Computed values

r2SCAN+SOC gives substitutional silicon in face-centered cubic Pd (1-in-27 replacement) a substitutional energy of -1.94 eV. r2SCAN+rVV10 predicts that a titanium atom occupying a bismuth lattice site in rhombohedral GeBi2Te4 in No. 166 (1-in-8 replacement) has a length of lattice vector a of 4.313 Å, a lattice constant c of 41.77 Å, an average distance from the dopant site to its 6 nearest neighbors of 2.891 Å and an atomic volume change ΔΩ/Ω_0 of -1.464 %. SevenNet-l3i5 (machine-learned potential) gives orthorhombic Cd2HgTe3(010) in No. 44 (slab thickness = 13.8 Å) a surface energy σ of 0.16 J/m^2. DFT (PBEsol) predicts that rhombohedral PdAl4Si(11-20) in No. 166 (slab thickness = 6.3 Å) (remark: doubtful) has an average DOS within approximately ±0.2 eV of the Fermi level of 0.402 states/eV per atom. RPA@r2SCAN predicts that cubic Ta3TiRu4 in No. 229 (remark: doubtful: the cell and its end members may not have kept one structure) has an excess enthalpy over a mechanical mixture of Pm-3m TiRu and Pm-3m TaRu of 0.156 meV per atom. HSE03 gives tetragonal Ta2MoSi2(100) in No. 127 (slab thickness = 9.8 Å) an average DOS within approximately ±0.2 eV of the Fermi level of 0.362 states/eV per atom. MS2 gives rhombohedral GaBiTe2(10-10) in No. 166 (slab thickness = 7.6 Å) an EA of 4.22 eV. DFT-LDA gives a neutral yttrium-on-lanthanum antisite defect in tetragonal MgLa2YO in No. 123 (periodic cell with 30 atoms) an average DOS within approximately ±0.4 eV of the Fermi level of 0.875 states/eV per atom.